DFT results

gas-phase ion-pair formation e⁻ + Ir(hfac)(cod) → Ir(cod)⁺ + hfac⁻ + e⁻, cod: 1,5-cyclooctadiene, hfac: hexafluoroacetylacetonato; PBE0-D3(BJ)//ωB97X-D3(BJ) (remark: not checked against measurements); thermochemical threshold energy at 0 K 7.19 eV
one Cr atom on free-standing monolayer 1T-PtS2 with two S vacancies, one in each face and as close as they can be; r2SCAN+rVV10 (remark: this method missed its lab check; the empty opening is metastable; a lower state that displaces an atom of the sheet isn't counted); binding energy (at its deepest site, against the free atom, positive if bound) 3.65 eV; energy relative to bulk Cr (at its deepest site) 0.10 eV; energy relative to an adatom on the pristine sheet (at its deepest site) -1.74 eV
gaseous pyrimidine; binary-encounter-Bethe (BEB) theory on Hartree-Fock orbitals with an ωB97M-V threshold (remark: not checked against measurements); total electron-impact ionization cross section at 70 eV 10.9 Å²; total electron-impact ionization cross section at 100 eV 10.8 Å²; total electron-impact ionization cross section at 200 eV 8.80 Å²; total electron-impact ionization cross section at 500 eV 5.27 Å²; total electron-impact ionization cross section at 1000 eV 3.22 Å²
an isolated pair of neutral H and Ca atoms, lowest electronic state found, relative to the separate atoms; scalar-relativistic Hartree-Fock (remark: not checked against measurements); interaction energy (0.25 Å apart) 354.0 eV; interaction energy (0.3 Å apart) 250.2 eV; interaction energy (0.35 Å apart) 180.6 eV; interaction energy (0.4 Å apart) 132.3 eV; interaction energy (0.45 Å apart) 98.20 eV; interaction energy (0.5 Å apart) 73.98 eV
quartz (silicon dioxide) (space group P3221, no. 154), Ga-for-Si substitution complexed with a P-for-Si substitution, C1-symmetric defect with net charge 0; r²SCAN; mean distance from P to 4 O neighbours (for the defect's P) 1.533 Å; net spin moment 0 μB
the gas-phase dissociative electron attachment e⁻ + SnF4(OH2) → SnF3(OH2)⁻ (as loosely held pieces) + F; B2GP-PLYP-D3(BJ)//ωB97X-D3(BJ) (remark: not checked against measurements); thermochemical threshold energy at 0 K 0.43 eV
the gas-phase reaction HfCl4 + Si(OOH)(OSiH3)3 → Hf(OOSi(OSiH3)3)Cl3 + HCl, second reactant: a molecular model of a hydroperoxide; surface modeled: silica; transition-state theory with Eckart tunneling on r2SCAN-D4//ωB97X-D3(BJ) (remark: not checked against measurements; another of the model's groups binds in the highest saddle, which may lie too low; overstated, as the saddle lies below the reactants); log10 of the rate constant in cm³ molecule⁻¹ s⁻¹ (100 °C, high-pressure limit) -12.0; log10 of the rate constant in cm³ molecule⁻¹ s⁻¹ (200 °C, high-pressure limit) -12.9; log10 of the rate constant in cm³ molecule⁻¹ s⁻¹ (300 °C, high-pressure limit) -13.5; log10 of the rate constant in cm³ molecule⁻¹ s⁻¹ (400 °C, high-pressure limit) -13.9
a-Al2O3 slab with 7.2 surface OH per nm², reaction MoCl5 → MoCl4* + Cl* at a full inhibitor layer of dichlorodimethylsilane (bound by SiMe2Cl2 + H* → SiC2H6Cl* + HCl; 3.6 per nm²), less one molecule per cell,, 1.11 nm² supercell, gas pressure 10 Pa; transition-state theory on HSE06-D3(BJ)//r2SCAN+rVV10 (remark: not checked against measurements; one patch of a glass that a learned potential made; the slab has a lower form; with estimated vibrations); log10 of the rate constant of the reaction from the adsorbed state in s⁻¹ (400 °C) 0.0
nickel monoaluminide (space group Pm-3m, no. 221), Ge-for-Al substitution, chemical potentials bounded by the elemental phases or spontaneous vacancy formation, competing compounds not considered; r²SCAN (remark: not checked against measurements); solution energy (Ni-rich, Ge from bulk Ge) -0.17 eV; solution energy (Al-rich, Ge from bulk Ge) 0.88 eV
SiCl2OC(CH3)(CHC(CH3)(O)) adsorbed on Si-terminated CoSi2(111); optB88-vdW//rev-vdW-DF2 (remark: the same calculation in rev-vdW-DF2 missed its lab check); formation energy (against CH4(g), H2O(g), SiH4(g), HCl(g) and H2(g)) 1.26 eV
acetylacetone (enol) adsorbed on bare monoclinic HfO2(-111), coverage 0.76 per nm², reacted: split into C5H7O2 (on Hf) and H (on O), 1 O-H bond opened; HSE06-D3//r2SCAN+rVV10 (remark: other products may be lower); reactive adsorption energy from the gas (negative if exothermic) -2.88 eV
an isolated pair of neutral Al and Cl atoms, lowest electronic state found; scalar-relativistic r2SCAN; highest occupied orbital energy (1.5 Å apart) -5.01 eV; highest occupied orbital energy (1.6 Å apart) -5.18 eV; highest occupied orbital energy (1.8 Å apart) -5.55 eV